crystal	space group	system	theory	remark	result
GaAlSb2	R3m	-	PET-OMat-S (machine-learned potential)	without LO-TO splitting	top optical phonon 316 cm⁻¹
Mg2AgInSe4	I-42m	-	HSE06	-	lowest optical phonon at the zone centre (negative if imaginary) 49.35 cm⁻¹
ordered Zr0.5Ti0.5N	P-3m1, No. 164	-	AM05	-	volume 11 Å³ per atom
N	C2/c	at 8 GPa	r2SCAN+D3(BJ)	-	lowest optical phonon at the zone centre (negative if imaginary) 128.6 cm⁻¹